r2SCAN+rVV10 predicts that B2H6 on clean Ge(100)-p(2×2) with buckled dimers (molecularly adsorbed at 0.78 per nm²) (remark: this method missed its lab check; at best metastable, as a reacted form is lower in r2SCAN+rVV10) has a binding energy to the surface (negative if bound) of -0.38 eV. HSE predicts that the vacancy–hafnium complex (V_Ga–Hf_In) in InGaZnO4 [#10] (Ga/Zn row ordering, q = -1, S = 1/2, In site (6 × O, mean distance 2.19 Å), ~C1 symmetry) has an integrated spin density summed over all Ga sites of -0.01 electrons, an integrated spin density summed over all Hf sites of 0.00 electrons, an integrated spin density summed over all In sites of 0.00 electrons, an integrated spin density summed over all O sites of 0.99 electrons and an integrated spin density summed over all Zn sites of 0.01 electrons. ωB97M-V/C-PCM//B3LYP-D4 with no outer waters predicts that the aqueous half-reaction [MnO3(OH)] + H⁺ + e⁻ ⇌ [MnO2(OH)2] (remark: the same calculation in ωB97M-V/SMD missed its lab check) has a standard-state reduction potential referenced to SHE of 2.00 V. LAK on r2SCAN geometries gives an In atom (bonded to 5 O; 2.40 Å from the defect) at interstitial H (charge -1; as a hydroxyl; nearest metals Zn at 2.1 Å, In at 2.4 Å, Zn at 2.5 Å, Zn at 2.6 Å and Zn at 2.9 Å) in amorphous In-Ga-Zn oxide (In:Ga:Zn = 5:1:6) (remark: such values missed their lab check, which had only other elements; a learned potential made the glass; the structure isn't a minimum in HSE06; it may ionize in a larger cell; metals trap two of the electrons, and in HSE06 such forms are almost never as stable as charge +1; includes a lasting rearrangement of the glass) a ¹¹⁵In NMR quadrupolar coupling parameter C_Q of 241 MHz. harmonic transition-state theory on rev-vdW-DF2 predicts that the reaction TaHCp2* → TaCp2* + H* on Si-terminated TaSi2(10-12) (remark: this method missed its lab check on barriers; the barrier may be too low, as DFT didn't follow the whole path; the barrier may be far too high, as the path may not begin at the reactant's lowest pose) has a decadic logarithm of the forward rate coefficient in s⁻¹ at 200 °C of 3.7, a decadic logarithm of the forward rate coefficient in s⁻¹ at 300 °C of 5.2, a decadic logarithm of the forward rate coefficient in s⁻¹ at 400 °C of 6.3 and a log10 of the reverse rate coefficient in s⁻¹ per surface site at 300 °C, for unit coverages of the reacting species of 6.1. RPBE//rev-vdW-DF2 gives the reaction MoH2Cp2* → MoH2(cyclo[CCHCHCHCH])(Cp)* + H* on Mo(110) precovered with 4.6 NH per nm² (slab cell with a surface area of 1.75 nm²) a forward activation barrier from the adsorbed reactant of 1.22 eV and a transition-state energy relative to the gas-phase reactant of -0.32 eV. DD-r2SCAN gives carbon incorporated on the oxygen sublattice (C_O) in o-HfO2 [#29] (most favourable atomic arrangement for each defect charge) (remark: not checked against measurements) a charge-state transition level (-/+) referenced to the VBM of 3.44 eV, a d(ET − EV)/dp, +1/-1 level of 6 meV/GPa and a d[EC − ε(+1/-1)]/dP of 6 meV/GPa. ωB97M-V//ωB97X-D3(BJ) predicts that gaseous Zn(OiPr)2 (name: diisopropoxozinc) has an O 2p character of the vertically ionized orbital of 74 %, a C 2p character of the vertically ionized orbital of 17 % and an RMS radius of the orbital vacated by vertical ionization of 1.5 Å.